DFT results

crystal	space group	theory	electronic DOS at the Fermi energy [per eV per atom]
orthorhombic TiNb5Mn6	Immm	DFT-r2SCAN	0.33